Formula	System	Method	Remark	B-Si internuclear distance across the new bond in the optimized product structure [Å]
H-terminated Si0.25Ge0.75(001)-(2×1) apart from the reaction site, pseudomorphically strained to Si (−3.0%)	reaction B2H6(g) → BH3* + BH3(g) (dissociative adsorption) at the two atoms of one dimer (bare Si and bare Si), 2.36 nm² slab cell	r2SCAN+rVV10	one random arrangement of the alloy	2.26